First-principles data

We ran revTPSS on tetragonal Cu4I3Cl [P-42m] (under -1% of biaxial strain in the (001) plane (on the ordered crystal's own axes)) and found that its calculated largest gap near EF is 1.020 eV and its calculated energy gap between occupied and unoccupied states is 1.020 eV.

We ran GGA-PBEsol on vanadium-site Si (12-fold site) in tetragonal V5Se4 [I4/m] (1 in 15) and found that its substitution energy E_sub is 1.58 eV.

When a neutral missing vanadium atom in rhombohedral V2Te3 [R-3c] (30-atom cell) is calculated with HSE, the cell spin magnetic moment is 1.52 μB and the highest spin moment of any atom is 2.404 μB.

We ran r²SCAN on a thin (110)-oriented layer of CaLa (about 10 Å thick ({100} on the underlying cubic axes), with Sr for the outermost Ca) and found that its calculated energy gap is 0.00 eV.